formula  space group  case  functional  strain energy per atom [meV/atom]  average in-plane stress (tensile positive) [GPa]
ordered Cd0.5Zn0.5Se0.5S0.5  Pmm2  ε_biax = -3% in the (001) plane  PBE  9.373  -1.961
Sn2Si6C7Ge  P3m1  -3% biaxial strain in the (0001) plane, other dimensions held  PET-MAD-S 1.6 (machine-learned potential)  30.81  -13.49